{"formula": "4H-silicon carbide", "sg": "P6_3mc, hexagonal", "case": "Gd incorporated on the Si sublattice (Gd_Si), 1×10²⁰ cm⁻³ defects of charge -1 on quasi-cubic Si sites of the 4H lattice, mean over crystal directions, ignoring scattering by free carriers", "xc": "HSE06 (partly with r2SCAN force constants) + T-matrix and Boltzmann transport", "remark": "the same calculation in r2SCAN missed its lab check on dopants that give free carriers; from a small supercell, whose images affect the defect strongly", "lattice thermal conductivity at 300 K (with only the defect's mass change) [W/(m K)]": 157}